{"formula": "amorphous Ta2O5 carrying chemisorbed O-Mo(PhEt)(PhEt·H)* (from Mo(PhEt)2 + O-H*, H added to one PhEt), 4.7 OH per nm²", "case": "reaction Mo(PhEt)(PhEt·H)* + H2 → MoH(PhEt)* + PhEt·H2, 1.27 nm² cell, gas at 10 Pa", "xc": "transition-state theory on rev-vdW-DF2//r²SCAN+rVV10", "remark": "not checked against measurements; a lower path may exist; a structure isn't fully relaxed; includes a rearrangement of the surface; one patch of a glass that a learned potential made; the precursor's own reaction is doubtful; the reference surface isn't in its lowest form; the saddle may be that of another motion; the slab has a lower form; the surface rearranged as it relaxed", "Arrhenius activation energy Ea with the adsorbed state as initial state, T = 250 °C [eV]": 1.03, "log10(k/s⁻¹) from the adsorbed state at 250 °C": 3.4}
{"formula": "bare rhodium(111)", "case": "reaction [C4H9S]* + HfCl4 → Cl* + [C4H9S]HfCl3 at a full inhibitor layer of butanethiol (bound by BuSH → C4H9S* + ½ H2; 7.0 per nm²), 0.99 nm² cell, gas at 10 Pa", "xc": "transition-state theory on r²SCAN+rVV10", "remark": "not checked against measurements; an inhibitor lifts off the surface, over an unknown barrier; from a constrained structure, not a true saddle; r2SCAN+rVV10's magnetism here may be an artefact; with estimated vibrations", "Arrhenius activation energy Ea with the adsorbed state as initial state, T = 250 °C [eV]": 3.68, "log₁₀ of the Arrhenius prefactor for the surface reaction starting from the adsorbed state, in s⁻¹, at 250 °C": 12.1, "log10(k/s⁻¹) from the adsorbed state at 250 °C": -23.3, "log10 of the reactive uptake coefficient at 250 °C": -37.9}
{"formula": "a-HfO2 (6.7 OH/nm²)", "case": "reaction [C8H17O3P]H* + Hf(NMe2)4 → [C8H17O3P]Hf(NMe2)3* + HNMe2 (Hf(NMe2)4 = tetrakis(dimethylamido)hafnium) at a full inhibitor layer of octylphosphonic acid (bound by OctPO3H2 + OH* → PC8H17O3* + H* + H2O; 5.0 per nm²), 1.19 nm² cell, gas at 10 Pa", "xc": "transition-state theory on optB88-vdW//r²SCAN+rVV10", "remark": "not checked against measurements; from a constrained structure, not a true saddle; one patch of a glass that a learned potential made; the reference layer relaxed to a lower form; with estimated vibrations", "Arrhenius activation energy Ea with the adsorbed state as initial state, T = 250 °C [eV]": 7.48, "log10(k/s⁻¹) from the adsorbed state at 250 °C": -64.5, "log10 of the reactive uptake coefficient at 250 °C": -76.7}
{"formula": "bare WC(0001), ending in W", "case": "reaction Ru(dmbd)(CO)3 → C9H9O3Ru* + H* (by C-H scission; Ru(dmbd)(CO)3 = tricarbonyl(2,3-dimethylbutadiene)ruthenium), 0.88 nm² cell, gas at 10 Pa", "xc": "transition-state theory on optB88-vdW//r²SCAN+rVV10", "remark": "r2SCAN+rVV10 missed its lab check on sticking probabilities; a lower path may exist; crowded by its periodic images; with estimated vibrations", "Arrhenius activation energy Ea with the adsorbed state as initial state, T = 250 °C [eV]": 0.73, "log10(k/s⁻¹) from the adsorbed state at 250 °C": 6.2, "log10 of the reverse rate constant in s⁻¹ at 250 °C": -2.3, "log10 of the reactive uptake coefficient at 250 °C": 0.0}